Calculated properties

gray antimony (Sb) by r2SCAN+SOC => theoretical energy band gap 0.00 eV; vs observed: Sb (amorphous): band gap = 0.1 eV